formula & space group & case & theory & remark & result \\
\hline
monoclinic hafnium oxide & P2₁/c & Ag at an interstitial site (Agᵢ), most favourable atomic arrangement for each defect charge & r²SCAN & the supercell may bias an open shell's anisotropy; not checked against measurements & strain derivative of the defect formation energy, dE_f/dε, for biaxial tension in the (001) plane, q = +2, E_F at the VBM -173 meV/%; formation energy change per unit tensile strain under [100] uniaxial stress, q = +2, E_F at the valence band maximum -43 meV/% \\
4H-SiC & P63mc & Fe on C's site, 4H polytype, quasi-cubic (k) C site, neutral, Fe relaxed off the site, like an interstitial beside a vacancy & r²SCAN & - & distance of the iron atom from its nominal lattice position 1.10 Å \\
cubic nickel monoaluminide (NiAl) & Pm3̄m & Ru substituting for Al at the (110) antiphase boundary, 1/2[11̄1] translation, with the structure then moved off ideal parallel to the fault plane & PBEsol on r2SCAN geometries & not checked against measurements; the reference site may not be converged & ΔE_seg (site adjacent to the fault plane, nearest position, negative = segregation favored) -0.389 eV \\
a shorted capacitor of wurtzite Al0.67Sc0.33N (0001) between W(110) electrodes & - & 6 cation planes thick, ordered alloy with zigzag chains of the rarer cation, bcc W strained to fit the film, abrupt single-domain model, at the interface that the polarization points toward & r2SCAN+rVV10 & not checked against measurements & interfacial N–W contact density (N in the film, W in the electrode) 1.2 per nm²; shortest distance from a film nitrogen atom to an electrode tungsten atom 2.70 Å; average N(film)–W(electrode) contact distance 2.70 Å; interfacial Al–W contact density (Al in the film, W in the electrode) 19.3 per nm²; shortest distance from a film aluminum atom to an electrode tungsten atom 2.75 Å; average Al(film)–W(electrode) contact distance 3.03 Å \\
amorphous In-Ga-Zn oxide (In:Ga:Zn = 1:1:4) & - & In atom (bonded to 6 O; 3.75 Å from the defect) at an O vacancy (charge +2; the missing O was bonded to 1 In and 3 Zn; nearest metals Zn at 1.9 Å, Zn at 2.1 Å, In at 2.2 Å, Zn at 2.5 Å and Zn at 3.6 Å) & LAK on r2SCAN geometries & such values missed their lab check, which had only other elements; a learned potential made the glass & C_Q (e²qQ/h) of ¹¹⁵In -112 MHz \\
amorphous In-Ga-Zn oxide (In:Ga:Zn = 2:1:1) & - & Zn atom (bonded to 5 O at 1.98 to 2.26 Å), defect-free, quenched sample 4 & r²SCAN & such values missed their lab check; a learned potential made the glass & ⁶⁷Zn quadrupole coupling constant (C_Q) -13.8 MHz; EFG asymmetry parameter η 0.58 \\
the gas-phase dissociation ZrCl(OMe)⁻ → ZrCl + OCH3⁻ & - & - & ωB97M-V//ωB97X-D3(BJ) & not checked against measurements; a ground state's spin is unsure & dissociation energy at 0 K 4.83 eV \\
Pd2Al3 & P-3m1 & D513 structure, in tension along [0001], other stresses relaxed & GGA-PBEsol & not checked against measurements & nominal tensile strain at the stress maximum 17.5 % \\
the reaction SiI3CH3* → SiI2CH3* + I* on Si-terminated TaSi2(10-12) & - & - & rev-vdW-DF2 & not checked against measurements; the surface itself rearranges & surface reaction energy ΔE, each adsorbate in its own cell -1.51 eV \\
hexagonal hafnium (Hf) & P6₃/mmc & vacancy-trapped oxygen, O coordinated by 5 Hf & PBEsol on rescaled r2SCAN geometries & not checked against measurements; a site further from the vacancy may bind it more & interstitial O–vacancy binding energy without zero-point correction (positive = attractive) 0.05 eV; trapping energy of interstitial oxygen at the vacancy (positive if trapping is favourable, including r2SCAN zero-point energy) 0.05 eV \\
aqueous cleavage of the Si-N bond of Si(NH2)3-NH2 (a cluster model of silicon nitride) by water (helped by acetic acid) & - & extra explicit waters: 3, etchant: 1 M, mechanism: associative & ωB97M-V/SMD//B3LYP-D4 & this method missed its lab check; in ωB97M-V/SMD it lies below a neighboring minimum, so is no barrier from that side & ΔG‡(TS2, H transfer) measured from the separated reactants at 25 °C -9.9 kJ/mol \\
α-cristobalite SiO2(101) with 4.9 single silanols per nm² & - & band of the antisymmetric deformation of CH3 bonded to N (8 modes per cell) at the reacting site before the step O-Hf(C5H5)(NMe2)2* → O-HfH(C5H5)(NMe2)* + MeN=CH2 (earlier: HfCp(NMe2)3 binds at O-H and loses NMe2 as HNMe2), 1.6 nm² cell & r2SCAN+rVV10 & not checked against measurements & IR intensity per cell with the field normal to the surface 18 km/mol \\
H-terminated Si(001)-(2×1) & - & band of the Ge-H stretch of GeH bonded to Ge and two Si (2 modes per cell) at the reacting site before the step BH3(g) + H* → BH2* + H2(g) (at a surface Ge atom next to Ge), 2.4 nm² supercell & rev-vdW-DF2 & not checked against measurements & IR intensity per cell with the field normal to the surface 51 km/mol \\
reaction RhBr(CO)(g) → Rh(CO)(g) + Br(g) & - & - & CCSD(T)//ωB97X-D3(BJ) & not checked against measurements & bond strength (BDE, 0 K) 2.76 eV \\
the aqueous cleavage of the Si-O bond of Si(OH)3-OSiH3 (a cluster model of SiO2) by HF & - & 2 further explicit waters, etchant at 1 mol/L, associative path & DLPNO-CCSD(T)/CBS//B3LYP-D4 plus ωB97M-V/SMD solvation & this method missed its lab check & complexation free energy at 25 °C (reactant complex minus separated reactants) 26.1 kJ/mol; Gibbs free energy of the first transition state (Si-F bond formation and 2 H transfers) relative to the separated reactants at 25 °C 72.3 kJ/mol; Gibbs free energy at 25 °C of adduct intermediate Int1 referenced to the infinitely separated reactants 59.8 kJ/mol; G(INT2, adduct) − G(separated reactants) at 25 °C 45.2 kJ/mol; ΔG_PC relative to isolated reactants (T = 25 °C) 12.9 kJ/mol \\
wurtzite-structure AlN containing 8.33 at.% lithium and 16.7 at.% silicon relative to total cations & - & fully relaxed, single Al₃₆Si₈Li₄N₄₈ SQS, single domain & r2SCAN+rVV10 & not checked against measurements & elastic modulus C11 382 GPa; elastic modulus C12 127 GPa; elastic modulus C13 98 GPa; elastic modulus C33 370 GPa; elastic modulus C44 116 GPa \\
gas-phase reaction Al(CH3CH(CH2)CH3)2(CH3O) → Al(CH3CH(CH2)CH3)(CH3O)(CH3) + CH3CHCH2 & - & - & RPBE//PBE0-D3(BJ) & the same calculation in ωB97M-V missed its lab check & enthalpy of reaction at 298 K 30.3 kJ/mol \\
the first transition state in the aqueous cleavage of the Si-N bond of Si(NH2)F2-N(SiH3)2 (a cluster model of silicon nitride) by HF2⁻ & - & 3 further explicit waters, etchant at 1 mol/L, associative path; at this point: Si-F forms & B3LYP-D4/C-PCM & - & r(Si–N_leaving) 1.705 Å; magnitude of the unstable-mode frequency 64 cm-1; length of the forming Si–F bond 2.511 Å; entering group–reaction centre–leaving group angle 80 deg \\
gas-phase reaction [ZrEt4]2 → 2 ZrEt4 & - & - & r2SCAN-D4//PBE0-D3(BJ) & not checked against measurements & dissociation enthalpy at 298 K 50.4 kJ/mol \\
gas-phase reaction MoO(NEt2)4 → MoO(NEt2)3 + NEt2 & - & - & ωB97M-V//PBE0-D3(BJ) & not checked against measurements & ΔH_diss(298 K) of the bond 128.2 kJ/mol; reaction Gibbs free energy at 298 K and 1 bar 53 kJ/mol; reaction Gibbs free energy at 500 K and 1 bar 4 kJ/mol; reaction Gibbs free energy at 700 K and 1 bar -43 kJ/mol \\
gas-phase EI fragmentation C₂H₆ + e⁻ → [CH₃]⁺ + CH₃ + 2e⁻ & - & parent molecule: ethane & ωB97M-V//ωB97X-D3(BJ) & - & E_th (thermochemical, 0 K) 13.57 eV \\
dissociative attachment process e + IrF₅ → F + IrF₄⁻ in the gas phase & - & - & B2GP-PLYP-D3(BJ)//ωB97X-D3(BJ) & not checked against measurements & E_th (thermochemical, 0 K) -2.30 eV \\
free-standing (001) slab of antipolar orthorhombic (Pbca) Hf₀.₅Zr₀.₅O₂ with 6 cation layers & - & orientation given for a 10.0 Å × 5.2 Å × 5.1 Å cell, alternating hafnium and zirconium planes, biaxial strain ε = -1.5%, bare surfaces & r2SCAN+rVV10 & this method missed its lab check & percent change in the distance between cation planes 1 and 2 with respect to the bulk (counting inward from each surface and averaging the two) -9.5 %; percent change in the distance between cation planes 2 and 3 with respect to the bulk (counting inward from each surface and averaging the two) 1.9 %; percent change in the distance between cation planes 3 and 4 with respect to the bulk (counting inward from each surface and averaging the two) 0.1 % \\
BH₃(a) → BH₂(a) + H(a) on the Rh(111) surface with a preadsorbed chlorine density of 7.0 atoms/nm² & - & 1.01 nm² surface supercell & rev-vdW-DF2 & - & d_TS(B-H), breaking bond 2.02 Å; abs(ν_imag) at the TS, rigid slab 89 cm-1; total net Bader charge of the adsorbed species in the TS geometry 0.21 e \\
loss of one Cl atom from adsorbed Ti(NH₃)Cl to the N/Ti-terminated TiN(100) surface, leaving Ti(NH₃)* and Cl* & - & - & harmonic transition-state theory on r2SCAN+rVV10//rev-vdW-DF2 & the same calculation in rev-vdW-DF2 missed its lab check on barriers & base-10 logarithm of the forward reaction rate constant in s⁻¹ at 200 °C -0.5; base-10 logarithm of the forward reaction rate constant in s⁻¹ at 300 °C 2.0; base-10 logarithm of the forward reaction rate constant in s⁻¹ at 400 °C 3.8 \\
layered hexagonal (held flat) AlN with Y on 16.7% of the cation sites & - & clamped to the wurtzite phase's (0001) plane at +3% biaxial strain, one quasi-random Al40Y8N48 cell & HSE06 on r2SCAN+rVV10 geometries & not checked against measurements & valence band offset (this phase's VBM minus the wurtzite film's, aligned on the anions) 1.06 eV; conduction band minimum relative to that of the wurtzite film, aligned at the anions -0.03 eV \\
ruthenium interstitial in amorphous MgSiO₃ & - & for q = 0, averaged over cells with only the lowest-energy site of each counted & r²SCAN & this method missed its lab check; a learned potential made the glass & d_min(Ru–X), X = any neighbouring atom 2.02 Å \\
monoclinic (P21/c) Hf0.5Zr0.5O2 with Sc on 12.5% of the cation sites and Nb on 12.5% of the cation sites & - & stress-free, one quasi-random Hf12Zr12Sc4Nb4O64 cell & DFT-LDA & not checked against measurements & smallest pseudocubic lattice constant 5.037 Å; intermediate edge length of the pseudocubic cell 5.137 Å; largest pseudocubic lattice parameter 5.199 Å \\
bare Cu(111) surface & - & reaction Hf(NMe2)4 → C8H23HfN4* + H* (by C-H scission; Hf(NMe2)4 = tetrakis(dimethylamido)hafnium) at a full inhibitor layer of pivalic acid (bound by tBuCOOH → C5H9O2* + ½ H2; 3.4 per nm²), less one molecule per cell,, 1.48 nm² surface unit cell & r2SCAN+rVV10 & not checked against measurements; the inhibitors move aside, over an unknown barrier & transition-state energy referenced to the reactants at infinite separation -0.28 eV; activation barrier from the adsorbed state 1.55 eV \\
a 6-layer stack of H-MoTe2 in AbA BcB AbA BcB AbA BcB stacking & - & sites lettered from the bottom, anions in capitals & r2SCAN+rVV10 & not checked against measurements & layer-resolved CBM weight (layer 5, numbered bottom to top) 20 %; layer-resolved CBM weight (layer 6, numbered bottom to top) 5 % \\
substitutional W at a site 4.6 Å below the Mo(100) surface & - & - & r2SCAN+rVV10 on rescaled rev-vdW-DF2 geometries & the same calculation in rev-vdW-DF2 missed its lab check on pure metals & W_Mo defect formation energy with chemical potentials from solid W and solid Mo 0.02 eV \\
amorphous SiO₂ film with TiN(001) top and bottom electrodes and 1.7 × 10¹⁴ cm⁻² of extra oxygen & - & Si atom (bonded to 5 O at 1.71 to 1.90 Å and 1 N at 1.98 Å; bonded to the added O; 2.1 Å into the amorphous SiO2 from the electrode's outer plane) at interstitial O (2.0 Å into the amorphous SiO2 from the electrode's outer plane) in a stack & r2SCAN ΔSCF & atoms' shifts narrowly missed their lab check; one small model of the interface; the frozen core made Si's shifts 12% too large in test molecules & Si 2p core-level shift relative to the same atom in the defect-free structure -0.16 eV \\